First-principles data

MgTeO4 in Cmmm, compare: structure | PBE against the same structure | energy in PBE above the lower structure in its try's report: 18 meV per atom